Computed values

| formula | symmetry | system | method | remark | result |
|---|---|---|---|---|---|
| orthorhombic NbWB(0 0 1) | Cmcm | d_slab = 6.3 Å | r2SCAN+SOC | - | surface energy 3.74 J/m2 |
| tetragonal Ta₄FeCo(1 0 0) | I422 | d_slab = 6.0 Å | HSE | doubtful: it includes the strain energy of another functional's geometry | surface energy 3.15 J/m2 |
| Ta4Mo3Ir | Pmmm | - | PBEsol+DMFT | - | largest lasting moment of a d shell in the paramagnet 0.062 μB; largest instantaneous moment of a d shell 1.705 μB |
| monoclinic Mo₃Al₈(1 0 0) | C2/m | d_slab = 13.5 Å | r²SCAN | - | density of states within about 0.2 eV of the Fermi level 0.398 states/eV per atom |
| Ta5W3 | Im-3m | - | GGA-PBEsol | - | volume 16.8 Å³/atom |
| triclinic Be₂Si₂PSbAs₂ | P1 | - | r²SCAN | - | formation energy -0.19 eV/atom |
| L10 VIr | P4/mmm | Ta substituting for V, 1 in 16 | MACE-MPA-0 (machine-learned potential) | - | substitution energy -0.17 eV |
| orthorhombic BaMg₅Au₂ | Immm | - | LDA | - | density of states within about 0.4 eV of the Fermi level 0.549 states/eV per atom |